First-principles data

At the PBEsol level, V2Co5Ni (space group I4/mmm) shows a cell volume per atom of 10.5 A^3/atom.

At the optPBE-vdW level, indium on the tantalum site (InTa) in CuAl2-type NiTa2 (1/16 substitution) (remark: doubtful: it includes the strain energy of another functional's geometry) shows a substitutional energy of 0.87 eV.

According to HSE06, Sn2Au3Sb (010) (space group C2/c) (8.5 Å thick film) has an average DOS within approximately ±0.2 eV of the Fermi level of 0.352 states/eV per atom.

At the r2SCAN level, Pb3Zn2Pt6Sb (space group Pm) shows a calculated energy gap of 0.00 eV.

According to HSE06, Co3RhMn4 (100) (space group I4/mmm) (8.1 Å thick film) has a calculated energy gap of 0.00 eV.

At the HSE06 level, Ca substituting for Ba (site 1 of 2) in Ba2WO5 (space group Pnma) (1 in 8) shows a length of lattice vector a of 7.448 angstrom, a b of 5.715 angstrom, a unit-cell parameter c of 11.32 angstrom, a mean distance between the dopant and its 10 nearest neighbours of 2.812 angstrom and a relative variation of the volume per atom of -1.828 %.

According to PBEsol, a neutral iron-site vacancy (VFe) (site 4 of 4) in Ni3Fe5B4 (space group Amm2) (calculated in a cell of 36 atoms) has an average DOS within approximately ±0.4 eV of the Fermi level of 0.783 states/eV per atom, a spin polarization near the Fermi level of -26.32 %, a total magnetic moment per cell of 25.61 Bohr magnetons and a maximum local spin moment of 1.933 Bohr magnetons.

According to rVV10, platinum on the vanadium site (Pt_V) in VTe2 (vanadium ditelluride) (space group P-3m1) (1/9 substitution) has a length of lattice vector a of 3.811 angstrom, a unit-cell parameter c of 6.384 angstrom, a mean distance between the dopant and its 6 nearest neighbours of 2.740 angstrom and a relative variation of the volume per atom of 0.682 %.

According to r2SCAN, ordered ZrCuAl0.25Ga0.75 (space group P-43m) has an average DOS within approximately ±0.4 eV of the Fermi level of 0.205 states/eV per atom, an isotropic shear modulus μ (Hill approximation) of 64.91 GPa, a Hill-averaged Young's modulus of 165.2 GPa, an elastic constant C11 of 210.1 GPa, an elastic constant C12 of 76.10 GPa and an elastic constant C44 of 63.57 GPa.

At the MS-B86bl level, Al7Au2Y3 (space group R-3m) shows an average DOS within approximately ±0.4 eV of the Fermi level of 0.362 states/eV per atom.

According to HSE06, Hf2S3 (010) (space group C2/m) (5.3 Å thick film) has a calculated energy gap of 0.00 eV.

At the r2SCAN+SOC level, IrBa3C3N3 (0001) (space group P6_3/m) (11.4 Å thick film) shows a surface energy per unit area of 0.60 J m⁻².

According to HISS+SOC, Bi4Ni (100) (space group P4/nbm) (6.5 Å thick film) has a calculated energy gap of 0.00 eV.

At the LDA level, a neutral copper interstitial defect (Cu_i) in Cd2CaCs2S4 (space group C2/m) (36-atom simulation cell, with respect to the elemental phases) (remark: doubtful: it includes the strain energy of another functional's geometry) shows an E_form of 1.61 eV.

At the HSE06 level, antimony on the niobium site (SbNb) (3-fold site) in Nb4Ba5LiO15 (space group R-3m) (1/4 substitution) shows an average DOS within approximately ±0.4 eV of the Fermi level of 0.145 states/eV per atom.

At the r2SCAN level, Ga4CuY5 (space group P4/mmm) shows a heat of formation of -0.58 eV per atom.